Calculated properties

[DFT-r2SCAN] Co2CuInMnSi in No. 99 (remark: the magnetic order is undecided): net magnetic moment μ = 0.84 μ_B/atom
[DFT-r2SCAN] CuO3Zn3 in No. 8: net magnetic moment μ = 0.00 μ_B/atom
[r2SCAN+rVV10] mohite (dicopper tin trisulfide): net magnetic moment μ = 0.00 μ_B/atom
[DFT-r2SCAN] BNb4 in No. 47: net magnetic moment μ = 0.00 μ_B/atom
[B3LYP] MgN4Ta2 in No. 227: net magnetic moment μ = 0.00 μ_B/atom
[DFT-r2SCAN] Al2B5 in No. 63: net magnetic moment μ = 0.00 μ_B/atom
[DFT-r2SCAN] BeFe4SiV2 in No. 166: net magnetic moment μ = 0.00 μ_B/atom
[DFT-r2SCAN] FeSi3 in No. 65 (remark: the magnetic order is undecided): net magnetic moment μ = 0.00 μ_B/atom
[DFT-r2SCAN] BiGaO3 in No. 62: net magnetic moment μ = 0.00 μ_B/atom
[r2SCAN+U] MnO5V2 in No. 15: net magnetic moment μ = 0.00 μ_B/atom
[r2SCAN+U] Mn4W2O9 in Cc: net magnetic moment μ = 0.53 μ_B/atom
[DFT-r2SCAN] CsGe in No. 142: net magnetic moment μ = 0.00 μ_B/atom